Relaxed structures from a DFT study of an As dangling bond (backed by two Ga and one Al) near the interface of Al2O3 on As-terminated GaAs(001)

They can include metastable forms and reference structures, such as a clean host or a free molecule. Learned potentials proposed many of the starting structures, and made any amorphous part.

A reaction's end (Al56As56Ga48H5O78, charge -1), relaxed in r2SCAN:
243
Lattice="11.3358 0 0 0 11.3358 0 -0.0883 -0.3394 31.3893" pbc="T T T"
As 9.66 3.549 -0.002
As 7.528 7.597 0.19
As 3.674 3.546 0.318
As 0.886 0.442 0.37
As 1.926 7.191 0.382
As 10.389 10.041 0.555
Ga 9.363 5.906 0.696
As 4.855 10.216 0.71
As 6.593 0.634 0.907
Ga 11.203 2.612 1.587
Ga 2.86 5.373 1.729
Ga 5.483 2.775 1.834
Ga 0.229 8.184 1.856
Ga 5.905 8.273 1.883
Ga 2.799 11.112 1.88
Ga 8.64 10.997 2.052
As 7.21 4.115 2.948
As 9.959 6.753 3.019
As 1.38 3.936 3.113
As 4.366 6.782 3.141
As 4.18 1.231 3.286
As 9.969 1.25 3.278
As 1.536 9.621 3.322
As 7.192 9.616 3.436
Ga 8.382 2.656 4.529
Ga 5.771 5.298 4.515
Ga 11.307 5.34 4.518
Ga 2.939 8.136 4.638
Ga 8.611 8.088 4.64
Ga 0.037 11.074 4.64
Ga 2.763 2.615 4.666
Ga 5.649 11.1 4.669
As 7.101 1.168 6.035
As 4.264 4.006 6.014
As 9.886 3.969 6.002
As 1.429 6.732 5.982
As 7.113 6.731 6.031
As 9.977 9.595 6.026
As 1.419 1.139 6.085
As 4.278 9.617 6.06
Ga 11.297 2.549 7.44
Ga 5.657 2.564 7.428
Ga 0.055 8.175 7.42
Ga 5.714 8.192 7.435
Ga 8.514 11.026 7.414
Ga 2.836 5.366 7.451
Ga 8.517 5.355 7.466
Ga 2.846 11.034 7.471
As 4.272 1.131 8.867
As 9.91 1.105 8.867
As 1.407 3.939 8.866
As 7.079 3.945 8.875
As 4.262 6.798 8.86
As 9.945 6.787 8.854
As 1.43 9.588 8.868
As 7.11 9.614 8.863
Ga 2.832 2.524 10.282
Ga 8.483 2.517 10.285
Ga -0.012 5.351 10.277
Ga 5.674 5.381 10.275
Ga 2.843 8.191 10.297
Ga 8.52 8.184 10.275
Ga -0.013 10.988 10.265
Ga 5.697 11.052 10.273
As 1.413 1.064 11.663
As 7.112 1.098 11.74
As 4.255 3.973 11.687
As 9.863 3.972 11.7
As 1.414 6.742 11.703
As 7.11 6.767 11.715
As 4.266 9.64 11.679
As 9.897 9.591 11.721
Ga 11.268 2.47 12.998
Ga 5.705 2.59 13.089
Ga 2.822 5.337 13.146
Ga 11.282 8.111 13.098
Ga 5.704 8.241 13.063
Ga 2.851 11.031 13.123
Ga 8.464 5.351 13.225
Ga 8.51 11 13.198
As 1.373 3.791 14.422
As 1.397 9.518 14.448
As 9.967 1.109 14.534
As 4.275 1.211 14.473
As 4.309 6.834 14.488
As 7.051 9.563 14.608
As 7.05 3.91 14.674
As 9.919 6.751 14.656
Ga 11.235 5.053 15.892
Ga 2.844 8.197 15.903
Ga 0.126 10.993 15.896
Ga 5.67 11.152 15.898
Ga 2.807 2.511 15.977
Ga 5.498 5.327 16.014
Ga 8.542 2.444 16.071
Ga 8.546 8.242 16.116
As 1.927 6.083 16.994
As 9.599 10.154 17.148
As 3.711 10.212 17.15
As 1.863 0.627 17.389
As 3.707 4.361 17.43
As 7.045 1.037 17.542
As 10.137 3.6 17.489
As 7.054 6.693 17.505
H 5.946 2.122 17.712
H 1.448 6.323 18.41
Al 8.692 5.194 18.585
Al 10.023 9.819 19.419
Al 4.222 10.239 19.504
O 9.723 6.089 19.698
Al 6.372 7.372 19.724
O 10.879 8.305 19.967
O 5.041 8.707 20.022
O 5.295 0.265 20.092
O 8.172 4.306 20.142
O 8.385 10.101 20.113
O 2.213 7.464 20.246
O 2.554 10.285 20.182
Al 7.254 0.1 20.287
O 2.705 1.958 20.281
Al 1.457 0.542 20.433
O 5.459 3.22 20.414
Al 1.169 9.047 20.408
O 0.045 10.627 20.419
O 5.104 6.234 20.453
O 8.245 1.571 20.564
Al 4.424 1.767 20.578
O 0.238 1.933 20.615
O 0.335 4.6 20.631
Al 3.919 7.53 20.721
Al 7.228 3.037 20.807
O 2.82 4.652 20.82
Al 1.525 5.882 20.798
O 7.719 7.716 20.8
Al 9.867 4.729 20.928
Al 9.57 7.395 20.925
Al 1.51 3.236 20.961
Al 4.574 4.669 21.129
Al 9.968 1.627 21.299
Al 7.842 9.208 21.869
O 9.675 3.239 22.073
O 7.186 10.896 22.114
O 9.709 6.027 22.174
O 9.578 8.876 22.15
O 1.043 9.025 22.185
O 1.744 0.593 22.305
O 4.379 1.675 22.346
Al 10.908 10.086 22.412
O 10.134 0.372 22.512
O 1.293 6.338 22.516
O 3.736 7.691 22.456
O 6.99 2.867 22.583
O 4.837 4.501 22.843
O 1.446 3.407 22.91
O 4.123 10.225 22.937
Al 3.383 0.371 23.031
Al 2.042 7.876 23.044
O 6.642 8.502 23.167
Al 4.901 8.788 23.289
Al 5.431 2.578 23.446
Al 8.545 3.028 23.42
Al 1.312 1.763 23.609
Al 1.284 5.03 23.718
Al 7.486 0.198 23.751
Al 9.501 5.905 23.9
O 8.615 1.516 24.238
O 11.152 10.259 24.22
O 5.987 0.912 24.366
O 8.446 4.483 24.351
O 8.729 7.374 24.44
O 2.735 1.111 24.507
Al 10.013 0.365 24.576
Al 4.585 5.036 24.575
O 11.061 5.331 24.638
O 2.754 5.596 24.567
O 8.618 10.382 24.554
O -0.054 1.726 24.665
O 2.026 8.442 24.7
Al 6.713 7.648 24.816
O 4.942 3.301 24.944
O 6.258 5.916 25.001
O 4.891 8.22 24.957
Al 9.104 8.861 25.335
Al 0.744 9.473 25.441
Al 7.459 4.868 25.827
Al 3.451 8.988 25.854
Al 5.601 0.354 26.014
O 4.243 10.576 25.969
Al 2.847 0.527 26.197
O 7.545 8.508 26.239
O 10.693 8.698 26.329
Al 2.739 6.031 26.366
O 1.901 10.325 26.39
O 10.249 0.422 26.53
Al -0.062 1.901 26.471
O 4.143 5.025 26.467
Al 10.776 5.076 26.477
O 8.947 5.601 26.566
Al 4.714 3.371 26.726
O 4.445 1.508 26.838
O 1.695 1.845 26.815
O 6.991 0.071 26.933
O 10.557 3.416 26.942
O 1.135 5.55 26.876
O 6.528 3.819 26.965
O 3.123 7.665 27.008
Al 7.665 8.38 27.961
Al 11.055 8.617 28.167
Al 10.268 0.211 28.322
Al 8.813 5.665 28.349
O 3.739 3.141 28.429
O 7.365 6.703 28.424
O 10.548 5.496 28.523
O 11.17 1.704 28.647
Al 1.733 2.337 28.551
Al 6.93 0.097 28.656
Al 6.795 3.573 28.745
Al 1.039 5.661 28.737
O 0.991 7.535 28.7
O 9.336 8.528 28.651
O 0.178 10.273 28.679
Al 4.438 1.394 28.759
Al 2.914 7.668 28.846
O 8.462 4.038 28.859
O 5.12 -0.235 28.983
O 6.225 1.93 28.992
Al 10.504 3.474 29.03
O 2.863 5.819 29.018
O 2.651 0.877 29.067
O 1.02 3.857 29.095
O 8.751 -0.114 29.179
O 6.985 9.491 29.158
O 4.782 7.752 29.29
O 2.936 9.432 29.331
O 5.651 4.862 29.417
Al 1.74 10.724 29.561
Al 3.895 4.47 29.658
Al 6.082 6.585 29.713
Al 4.766 9.526 29.702
Al 8.645 9.539 30.093
H 6.852 0.482 30.835
H 0.882 5.934 30.992
H 10.223 6.475 31.181

A reaction's end (Al56As56Ga48H5O78, charge -1), relaxed in r2SCAN:
243
Lattice="11.3358 0 0 0 11.3358 0 -0.0883 -0.3394 31.3893" pbc="T T T"
As 9.636 3.516 0.04
As 1.645 6.968 0.073
As 3.624 3.521 0.249
As 0.85 0.42 0.372
As 7.413 7.307 0.381
As 10.315 10.028 0.557
As 4.823 10.172 0.743
As 6.552 0.6 0.916
Ga 8.576 5.314 1.399
Ga 11.164 2.56 1.609
Ga 2.677 5.374 1.556
Ga 5.381 2.704 1.742
Ga 0.2 8.037 1.67
Ga 5.801 8.194 1.926
Ga 2.74 11.038 1.886
Ga 8.569 10.954 2.071
As 7.075 3.998 3.006
As 9.914 6.727 3.038
As 1.339 3.917 3.089
As 4.206 6.729 3.088
As 1.428 9.508 3.249
As 4.125 1.194 3.275
As 9.934 1.186 3.28
As 7.131 9.557 3.444
Ga 11.279 5.322 4.514
Ga 5.663 5.363 4.505
Ga 2.718 2.604 4.641
Ga 8.414 2.596 4.566
Ga 2.857 8.099 4.616
Ga 0.01 11.004 4.62
Ga 8.594 8.071 4.655
Ga 5.608 11.067 4.658
As 7.054 1.147 6.027
As 4.234 3.979 5.998
As 9.866 3.958 6.011
As 1.384 6.706 5.998
As 7.071 6.719 6.024
As 4.217 9.587 6.033
As 9.942 9.577 6.044
As 1.384 1.105 6.055
Ga 11.274 2.513 7.43
Ga 5.623 2.55 7.427
Ga 2.811 5.348 7.445
Ga 0.016 8.15 7.431
Ga 5.664 8.182 7.422
Ga 8.482 11.015 7.415
Ga 8.469 5.333 7.464
Ga 2.809 11.013 7.458
As 4.238 1.111 8.856
As 9.881 1.09 8.866
As 1.381 3.915 8.854
As 7.045 3.925 8.877
As 4.232 6.781 8.856
As 9.903 6.764 8.853
As 1.399 9.571 8.865
As 7.072 9.6 8.851
Ga 2.806 2.508 10.277
Ga 8.459 2.504 10.287
Ga 11.298 5.332 10.268
Ga 5.646 5.371 10.275
Ga 2.817 8.178 10.296
Ga 8.487 8.173 10.27
Ga 5.668 11.04 10.268
Ga 11.297 10.973 10.265
As 1.389 1.051 11.659
As 7.086 1.085 11.736
As 4.23 3.961 11.682
As 9.841 3.96 11.697
As 1.389 6.727 11.696
As 7.084 6.758 11.712
As 4.242 9.628 11.675
As 9.87 9.578 11.717
Ga 11.25 2.462 12.997
Ga 5.685 2.583 13.086
Ga 2.803 5.329 13.145
Ga 11.262 8.102 13.095
Ga 5.685 8.235 13.063
Ga 2.832 11.023 13.12
Ga 8.446 5.346 13.222
Ga 8.492 10.992 13.197
As 1.355 3.785 14.42
As 1.381 9.51 14.445
As 9.951 1.102 14.531
As 4.257 1.205 14.469
As 4.294 6.828 14.486
As 7.035 9.556 14.607
As 7.034 3.906 14.668
As 9.902 6.744 14.652
Ga 11.225 5.052 15.892
Ga 2.832 8.194 15.902
Ga 0.113 10.988 15.895
Ga 5.658 11.152 15.893
Ga 2.794 2.511 15.977
Ga 5.487 5.324 16.015
Ga 8.531 2.444 16.067
Ga 8.535 8.237 16.117
As 1.914 6.088 16.993
As 9.59 10.149 17.148
As 3.705 10.211 17.15
As 1.854 0.624 17.389
As 3.693 4.363 17.427
As 7.039 1.036 17.533
As 10.128 3.599 17.487
As 7.055 6.689 17.507
H 5.943 2.123 17.705
H 1.439 6.336 18.407
Al 8.703 5.204 18.596
Al 10.036 9.83 19.419
Al 4.24 10.249 19.505
O 9.739 6.1 19.703
Al 6.392 7.382 19.729
O 10.897 8.318 19.963
O 5.06 8.716 20.017
O 5.312 0.278 20.093
O 8.402 10.118 20.117
O 8.186 4.325 20.154
O 2.57 10.295 20.174
Al 7.266 0.111 20.303
O 2.724 1.977 20.269
O 2.231 7.47 20.251
Al 1.477 0.559 20.421
O 5.475 3.237 20.424
Al 1.189 9.056 20.403
O 0.063 10.64 20.417
O 5.128 6.245 20.462
O 8.252 1.589 20.561
Al 4.44 1.783 20.579
O 0.257 1.952 20.617
O 0.356 4.621 20.64
Al 3.94 7.539 20.721
Al 7.243 3.056 20.817
O 2.844 4.668 20.822
Al 1.55 5.894 20.828
O 7.743 7.73 20.799
Al 9.887 4.748 20.939
Al 9.594 7.408 20.931
Al 1.534 3.256 20.963
Al 4.594 4.685 21.149
Al 9.981 1.647 21.291
Al 7.868 9.219 21.876
O 9.689 3.254 22.071
O 7.205 10.905 22.122
O 9.738 6.045 22.187
O 9.605 8.89 22.151
O 1.064 9.033 22.178
O 1.775 0.607 22.287
O 4.395 1.687 22.347
Al 10.935 10.11 22.395
O 10.133 0.384 22.493
O 1.335 6.348 22.546
O 3.764 7.702 22.455
O 7.006 2.889 22.593
O 1.488 3.438 22.911
O 4.848 4.516 22.863
O 4.165 10.233 22.908
Al 3.409 0.371 23.027
Al 2.073 7.899 23.046
O 6.678 8.509 23.172
Al 4.937 8.797 23.283
Al 5.442 2.597 23.446
Al 8.566 3.044 23.425
Al 1.351 1.787 23.582
Al 7.507 0.205 23.76
Al 1.321 5.052 23.766
Al 9.537 5.919 23.919
O 8.631 1.528 24.234
O 11.215 10.327 24.188
O 6.003 0.912 24.365
O 8.486 4.493 24.367
Al 10.045 0.391 24.54
O 2.744 1.108 24.501
O 8.74 7.381 24.456
O -0.041 1.785 24.601
Al 4.591 5.044 24.612
O 2.772 5.598 24.645
O 8.653 10.391 24.559
O 11.09 5.36 24.672
O 2.07 8.496 24.689
Al 6.739 7.64 24.826
O 4.936 3.293 24.948
O 4.93 8.218 24.948
O 6.285 5.91 25.016
Al 9.103 8.868 25.354
Al 0.778 9.52 25.413
Al 7.493 4.867 25.84
Al 3.492 8.959 25.843
O 4.231 10.566 25.937
Al 5.597 0.332 25.998
Al 2.845 0.53 26.196
O 7.559 8.495 26.276
O 10.715 8.743 26.28
Al -0.029 1.973 26.384
O 1.879 10.361 26.425
O 10.296 0.494 26.488
O 4.206 5.016 26.495
Al 10.814 5.109 26.532
Al 2.772 5.992 26.507
O 8.954 5.62 26.607
Al 4.741 3.349 26.726
O 4.453 1.482 26.834
O 1.7 1.873 26.804
O 6.975 0.023 26.927
O 10.572 3.436 26.94
O 6.568 3.786 26.952
O 1.146 5.554 26.954
O 3.174 7.677 27.018
Al 7.691 8.396 28.008
Al 11.099 8.675 28.099
Al 10.316 0.301 28.261
O 3.761 3.125 28.402
Al 8.822 5.655 28.392
O 7.417 6.737 28.539
Al 6.927 0.117 28.647
Al 1.714 2.346 28.554
O 10.556 5.475 28.559
O 1.011 7.595 28.632
O 9.39 8.615 28.607
O 11.193 1.753 28.705
Al 6.813 3.554 28.735
O 0.171 10.329 28.666
Al 4.432 1.38 28.754
O 8.477 4.02 28.882
Al 1.042 5.708 28.92
O 2.928 5.826 28.9
Al 2.918 7.686 28.851
O 5.127 -0.254 28.997
O 6.231 1.912 28.982
O 8.79 0.025 29.101
O 2.645 0.88 29.055
Al 10.531 3.514 29.059
O 1.049 3.867 29.14
O 7.105 9.542 29.233
O 4.82 7.782 29.318
O 2.924 9.448 29.345
O 5.663 4.843 29.381
Al 3.905 4.468 29.601
Al 1.728 10.741 29.556
Al 4.715 9.54 29.747
Al 6.075 6.558 29.771
Al 8.799 9.747 29.956
H 10.277 6.544 30.669
H 9.582 6.832 30.713
H 6.84 0.42 30.847

A reaction's end (Al56As56Ga48H5O78, charge -1), relaxed in r2SCAN:
243
Lattice="11.3358 0 0 0 11.3358 0 -0.0883 -0.3394 31.3893" pbc="T T T"
As 1.763 1.103 0.147
As 1.022 6.522 0.259
As 7.449 7.295 0.327
As 3.773 3.774 0.359
H 9.337 4.495 0.427
As 10.26 10.19 0.463
H 0.006 5.468 0.63
As 4.91 10.168 0.715
As 6.591 0.622 0.903
Ga 0.045 2.334 1.468
Ga 11.226 8.252 1.615
Ga 2.697 5.414 1.731
Ga 5.412 2.693 1.75
Ga 2.877 11.158 1.805
Ga 8.224 5.623 1.851
Ga 5.865 8.246 1.919
Ga 8.581 10.912 2.025
As 1.304 3.889 3.102
As 7.042 3.93 3.134
As 4.219 6.834 3.111
As 1.433 9.591 3.097
As 9.968 1.177 3.216
As 9.903 6.818 3.183
As 4.199 1.212 3.328
As 7.142 9.586 3.478
Ga 2.712 2.598 4.646
Ga 8.532 2.566 4.609
Ga 11.301 5.322 4.557
Ga 5.609 5.392 4.556
Ga 2.82 8.221 4.577
Ga 0.026 11.018 4.562
Ga 5.643 11.093 4.702
Ga 8.55 8.134 4.772
As 4.208 3.984 6.022
As 1.404 6.762 5.98
As 4.208 9.631 6.049
As 1.38 1.098 6.056
As 7.103 1.163 6.056
As 9.889 3.982 6.06
As 7.034 6.735 6.073
As 9.976 9.625 6.068
Ga 5.641 2.566 7.435
Ga 0.023 8.171 7.443
Ga 11.297 2.518 7.452
Ga 8.46 5.349 7.494
Ga 2.806 5.389 7.452
Ga 5.633 8.21 7.452
Ga 2.806 11.039 7.48
Ga 8.511 11.038 7.454
As 4.245 1.135 8.866
As 9.899 1.112 8.901
As 1.391 3.938 8.864
As 7.044 3.938 8.902
As 4.223 6.8 8.885
As 9.906 6.785 8.863
As 1.403 9.587 8.886
As 7.075 9.617 8.863
Ga 2.817 2.533 10.29
Ga 8.464 2.518 10.31
Ga 11.296 5.345 10.277
Ga 5.645 5.387 10.295
Ga 2.81 8.195 10.321
Ga 8.485 8.187 10.283
Ga 11.304 10.984 10.29
Ga 5.671 11.057 10.278
As 1.399 1.068 11.671
As 4.234 3.976 11.704
As 9.843 3.977 11.713
As 1.384 6.736 11.711
As 7.086 6.771 11.728
As 4.246 9.643 11.687
As 9.87 9.588 11.732
As 7.088 1.096 11.75
Ga 11.252 2.472 13.006
Ga 5.688 2.592 13.1
Ga 11.258 8.109 13.108
Ga 5.683 8.246 13.075
Ga 2.836 11.036 13.133
Ga 2.799 5.341 13.159
Ga 8.446 5.357 13.238
Ga 8.489 11 13.208
As 1.356 3.792 14.43
As 9.951 1.11 14.537
As 4.26 1.214 14.482
As 4.29 6.838 14.497
As 1.381 9.518 14.451
As 7.034 9.564 14.619
As 7.035 3.913 14.681
As 9.903 6.752 14.668
Ga 11.222 5.053 15.901
Ga 2.828 8.202 15.912
Ga 0.114 10.997 15.898
Ga 5.656 11.156 15.905
Ga 2.791 2.513 15.986
Ga 5.484 5.33 16.02
Ga 8.529 2.445 16.076
Ga 8.536 8.246 16.126
As 1.912 6.088 17.001
As 9.587 10.162 17.149
As 3.698 10.218 17.156
As 1.849 0.631 17.395
As 3.692 4.366 17.433
As 7.034 1.041 17.544
As 10.129 3.594 17.494
As 7.054 6.691 17.504
H 5.937 2.128 17.714
H 1.428 6.323 18.416
Al 8.694 5.194 18.592
Al 10.024 9.828 19.419
Al 4.224 10.246 19.51
O 9.734 6.087 19.697
Al 6.377 7.377 19.719
O 10.883 8.31 19.951
O 5.047 8.713 20.016
O 5.299 0.269 20.101
O 8.174 4.315 20.15
O 8.387 10.106 20.11
O 2.215 7.461 20.241
O 2.555 10.286 20.185
Al 7.256 0.103 20.298
O 2.709 1.954 20.287
O 5.462 3.22 20.426
O 5.107 6.237 20.434
Al 1.172 9.045 20.4
O 0.049 10.629 20.428
Al 1.464 0.543 20.459
O 8.242 1.577 20.568
Al 4.425 1.768 20.594
O 0.244 1.933 20.629
O 0.342 4.596 20.641
Al 3.924 7.531 20.709
Al 7.232 3.046 20.816
O 2.827 4.648 20.813
Al 1.535 5.876 20.801
O 7.729 7.716 20.791
Al 9.875 4.732 20.933
Al 9.581 7.397 20.919
Al 1.52 3.233 20.976
Al 4.58 4.679 21.128
Al 9.97 1.632 21.303
Al 7.852 9.203 21.867
O 9.677 3.244 22.075
O 9.588 8.873 22.141
O 7.192 10.889 22.116
O 9.728 6.034 22.175
O 1.044 9.017 22.174
O 1.758 0.598 22.323
O 4.375 1.676 22.362
O 3.748 7.692 22.443
Al 10.914 10.092 22.398
O 10.111 0.365 22.502
O 1.315 6.331 22.52
O 7 2.883 22.594
O 4.843 4.547 22.836
O 1.479 3.408 22.921
O 4.145 10.224 22.928
Al 2.054 7.878 23.03
Al 3.392 0.361 23.063
O 6.66 8.493 23.163
Al 4.919 8.785 23.272
Al 5.452 2.555 23.45
Al 8.558 3.034 23.431
Al 1.351 1.768 23.644
Al 1.303 5.028 23.728
Al 7.507 0.185 23.751
Al 9.53 5.916 23.902
O 8.616 1.515 24.239
O 11.183 10.29 24.193
O 5.997 0.897 24.346
O 8.481 4.493 24.363
O 8.738 7.371 24.451
Al 10.033 0.375 24.556
O 2.742 1.064 24.551
O -0.069 1.772 24.626
Al 4.595 5.045 24.569
O 2.761 5.587 24.594
O 8.636 10.37 24.558
O 11.086 5.347 24.657
O 2.041 8.451 24.678
Al 6.716 7.65 24.824
O 4.955 3.313 24.919
O 4.908 8.238 24.945
O 6.269 5.919 25.02
Al 9.1 8.853 25.359
Al 0.753 9.479 25.409
Al 7.497 4.885 25.829
Al 3.453 8.994 25.833
Al 5.602 0.33 25.983
O 4.232 10.575 26.019
Al 2.825 0.53 26.31
O 7.548 8.476 26.27
O 10.709 8.702 26.301
Al -0.047 1.95 26.434
Al 2.73 5.994 26.394
O 1.886 10.305 26.394
O 10.289 0.443 26.482
O 4.146 4.997 26.493
Al 10.806 5.104 26.503
O 8.971 5.62 26.61
O 1.707 1.984 26.713
Al 4.758 3.361 26.693
O 4.518 1.535 26.8
O 6.989 0.011 26.894
O 6.576 3.791 26.921
O 10.546 3.443 26.957
O 1.131 5.573 26.953
O 3.163 7.645 26.966
Al 7.685 8.345 27.997
Al 11.097 8.63 28.137
Al 10.33 0.221 28.258
Al 8.829 5.633 28.397
Al 1.802 2.335 28.493
O 3.716 3.079 28.47
O 7.406 6.691 28.528
Al 6.958 0.1 28.613
O 2.703 0.716 28.617
O 11.246 1.692 28.576
O 10.551 5.478 28.632
O 9.375 8.547 28.614
Al 4.474 1.338 28.672
Al 6.826 3.531 28.697
O 1.04 7.576 28.687
O 0.2 10.278 28.677
Al 2.964 7.672 28.763
O 6.254 1.894 28.945
O 8.471 4.011 28.895
Al 1.039 5.694 28.914
O 5.17 -0.268 28.991
Al 10.571 3.451 28.979
O 8.781 -0.057 29.067
O 1.066 3.837 29.093
O 2.9 5.856 29.053
O 7.052 9.469 29.217
O 5.656 4.797 29.305
O 4.844 7.726 29.286
O 2.984 9.381 29.361
Al 1.795 10.716 29.517
Al 3.91 4.471 29.621
Al 6.066 6.483 29.75
Al 4.816 9.495 29.714
Al 8.742 9.662 29.991
H 6.891 0.45 30.84
As 9.62 2.753 31.254

A reaction's end (Al56As56Ga48H5O78, charge -1), relaxed in r2SCAN:
243
Lattice="11.3358 0 0 0 11.3358 0 -0.0883 -0.3394 31.3893" pbc="T T T"
As 9.638 3.518 0.039
As 1.646 6.968 0.071
As 3.624 3.521 0.247
As 0.85 0.422 0.371
As 7.414 7.309 0.38
As 10.316 10.029 0.556
As 4.823 10.173 0.743
As 6.552 0.599 0.916
Ga 8.579 5.315 1.398
Ga 11.164 2.562 1.608
Ga 2.676 5.373 1.555
Ga 5.38 2.704 1.74
Ga 0.2 8.037 1.667
Ga 5.802 8.195 1.926
Ga 2.739 11.039 1.885
Ga 8.569 10.953 2.07
As 7.075 3.999 3.004
As 9.915 6.727 3.037
As 1.339 3.917 3.089
As 4.206 6.728 3.087
As 1.429 9.508 3.247
As 4.124 1.194 3.275
As 9.934 1.186 3.279
As 7.132 9.557 3.444
Ga 11.28 5.322 4.513
Ga 5.663 5.363 4.504
Ga 2.718 2.604 4.642
Ga 8.415 2.597 4.564
Ga 2.857 8.099 4.614
Ga 0.01 11.003 4.619
Ga 8.594 8.071 4.655
Ga 5.608 11.068 4.657
As 7.054 1.148 6.026
As 4.234 3.98 5.997
As 9.866 3.959 6.01
As 1.384 6.707 5.997
As 7.071 6.719 6.023
As 4.217 9.588 6.032
As 9.943 9.578 6.043
As 1.384 1.104 6.055
Ga 11.274 2.514 7.43
Ga 5.623 2.55 7.426
Ga 2.811 5.349 7.444
Ga 0.016 8.151 7.43
Ga 5.664 8.182 7.421
Ga 8.482 11.016 7.414
Ga 8.469 5.333 7.463
Ga 2.809 11.013 7.457
As 7.072 9.6 8.85
As 4.238 1.111 8.855
As 9.881 1.091 8.866
As 1.381 3.916 8.853
As 7.045 3.925 8.877
As 4.231 6.782 8.855
As 9.903 6.765 8.852
As 1.399 9.572 8.865
Ga 2.806 2.509 10.277
Ga 8.46 2.505 10.286
Ga 11.298 5.333 10.268
Ga 5.646 5.372 10.274
Ga 2.816 8.179 10.295
Ga 8.487 8.174 10.269
Ga 5.668 11.04 10.267
Ga 11.297 10.974 10.264
As 1.389 1.052 11.658
As 7.086 1.086 11.736
As 4.23 3.962 11.682
As 9.841 3.961 11.697
As 1.388 6.728 11.696
As 7.084 6.759 11.712
As 4.242 9.629 11.674
As 9.87 9.579 11.716
Ga 11.25 2.463 12.997
Ga 5.685 2.584 13.085
Ga 2.803 5.33 13.144
Ga 11.262 8.103 13.094
Ga 5.685 8.236 13.062
Ga 2.832 11.024 13.119
Ga 8.447 5.347 13.221
Ga 8.491 10.993 13.196
As 1.355 3.786 14.419
As 1.382 9.511 14.444
As 9.951 1.104 14.531
As 4.257 1.206 14.468
As 4.294 6.83 14.486
As 7.035 9.557 14.607
As 7.034 3.907 14.668
As 9.902 6.745 14.652
Ga 11.225 5.054 15.892
Ga 2.832 8.196 15.902
Ga 0.114 10.99 15.894
Ga 5.658 11.153 15.893
Ga 2.795 2.511 15.976
Ga 5.487 5.326 16.014
Ga 8.53 2.446 16.067
Ga 8.536 8.239 16.117
As 1.915 6.088 16.993
As 9.591 10.15 17.147
As 3.706 10.212 17.15
As 1.854 0.626 17.388
As 3.694 4.363 17.426
As 7.038 1.039 17.533
As 10.128 3.6 17.487
As 7.055 6.691 17.507
H 5.941 2.127 17.703
H 1.441 6.335 18.408
Al 8.703 5.206 18.596
Al 10.038 9.832 19.419
Al 4.241 10.252 19.505
O 9.74 6.103 19.703
Al 6.393 7.385 19.729
O 10.899 8.32 19.964
O 5.061 8.719 20.017
O 5.313 0.28 20.093
O 8.405 10.121 20.117
O 8.187 4.328 20.154
O 2.572 10.297 20.174
Al 7.268 0.114 20.302
O 2.725 1.979 20.269
O 2.232 7.473 20.251
Al 1.478 0.561 20.422
O 5.476 3.24 20.424
Al 1.191 9.059 20.403
O 0.065 10.643 20.416
O 5.129 6.247 20.463
O 8.253 1.591 20.561
Al 4.441 1.785 20.578
O 0.258 1.955 20.618
O 0.357 4.623 20.64
Al 3.941 7.542 20.721
Al 7.244 3.059 20.817
O 2.845 4.671 20.822
Al 1.551 5.897 20.828
O 7.745 7.733 20.798
Al 9.889 4.75 20.939
Al 9.595 7.411 20.93
Al 1.535 3.259 20.963
Al 4.595 4.688 21.149
Al 9.982 1.649 21.291
Al 7.869 9.221 21.875
O 9.69 3.257 22.071
O 7.207 10.907 22.121
O 9.739 6.047 22.186
O 9.606 8.893 22.151
O 1.066 9.036 22.178
O 1.776 0.61 22.288
O 4.396 1.69 22.346
Al 10.936 10.112 22.395
O 10.134 0.386 22.493
O 1.337 6.351 22.546
O 3.765 7.705 22.455
O 7.007 2.892 22.593
O 1.489 3.441 22.911
O 4.848 4.519 22.863
O 4.167 10.236 22.909
Al 3.411 0.373 23.027
Al 2.075 7.902 23.047
O 6.679 8.511 23.171
Al 4.938 8.8 23.282
Al 5.443 2.599 23.446
Al 8.567 3.047 23.425
Al 1.353 1.79 23.583
Al 7.508 0.207 23.759
Al 1.323 5.055 23.766
Al 9.538 5.922 23.918
O 8.632 1.53 24.233
O 11.215 10.329 24.188
O 6.004 0.915 24.365
O 8.487 4.496 24.366
Al 10.046 0.394 24.54
O 2.746 1.111 24.501
O 8.741 7.383 24.455
O -0.04 1.787 24.601
Al 4.592 5.047 24.612
O 2.773 5.602 24.645
O 8.654 10.394 24.559
O 11.091 5.364 24.671
O 2.072 8.5 24.689
Al 6.742 7.642 24.825
O 4.937 3.295 24.947
O 4.932 8.221 24.947
O 6.287 5.913 25.015
Al 9.105 8.871 25.354
Al 0.779 9.524 25.414
Al 7.494 4.869 25.839
Al 3.494 8.96 25.842
O 4.231 10.568 25.937
Al 5.597 0.333 25.998
Al 2.845 0.533 26.196
O 7.56 8.498 26.275
O 10.716 8.745 26.28
Al -0.029 1.975 26.386
O 1.877 10.367 26.426
O 10.296 0.495 26.488
O 4.207 5.019 26.495
Al 10.814 5.111 26.531
Al 2.774 5.993 26.508
O 8.955 5.624 26.606
Al 4.742 3.351 26.725
O 4.454 1.484 26.834
O 1.701 1.878 26.802
O 6.976 0.024 26.926
O 10.572 3.439 26.938
O 6.569 3.788 26.951
O 1.146 5.556 26.954
O 3.175 7.679 27.017
Al 7.692 8.397 28.007
Al 11.1 8.677 28.099
Al 10.316 0.302 28.261
O 3.762 3.128 28.402
Al 8.823 5.657 28.39
O 7.418 6.739 28.538
Al 6.928 0.119 28.646
Al 1.716 2.349 28.553
O 10.556 5.477 28.558
O 1.012 7.597 28.632
O 9.39 8.616 28.607
O 11.193 1.756 28.701
Al 6.814 3.556 28.734
O 0.171 10.331 28.666
Al 4.433 1.382 28.754
O 8.478 4.022 28.88
Al 1.042 5.71 28.919
O 2.929 5.828 28.897
Al 2.918 7.688 28.851
O 5.128 -0.252 28.997
O 6.232 1.914 28.981
O 8.79 0.026 29.1
O 2.646 0.882 29.053
Al 10.532 3.516 29.057
O 1.05 3.868 29.139
O 7.105 9.543 29.232
O 4.821 7.783 29.318
O 2.925 9.45 29.344
O 5.664 4.846 29.381
Al 3.905 4.47 29.6
Al 1.729 10.743 29.554
Al 4.716 9.541 29.747
Al 6.076 6.56 29.77
Al 8.799 9.749 29.956
H 10.28 6.549 30.67
H 9.582 6.832 30.712
H 6.841 0.421 30.848
